| Crystal | Space group | System | Functional | Result |
|---|---|---|---|---|
| zinc-blende cadmium telluride | - | tellurium divacancy (V_Te–V_Te), in the q = 0 charge state | r2SCAN | Bader atomic charge at a single Cd site (distance to defect centre: 1.4 Å) 0.27 e; mean Bader charge on 2 Te atoms at 3.2 Å from the defect centre -0.62 e; mean Bader charge on 2 Cd atoms at 3.8 Å from the defect centre 0.38 e; Bader atomic charge at a single Cd site (distance to defect centre: 3.9 Å) 0.42 e; mean Bader charge on 2 Cd atoms at 4.4 Å from the defect centre 0.56 e; mean Bader charge on 2 Cd atoms at 5.1 Å from the defect centre 0.59 e |
| niobium trialuminide | I4/mmm | Cd incorporated on the Nb sublattice | r2SCAN | Bader charge on Cd -0.62 e; μ(Cd) 0 Bohr magnetons; defect relaxation volume 7.6 Å3; shortest Cd-Al interatomic distance 2.77 Å |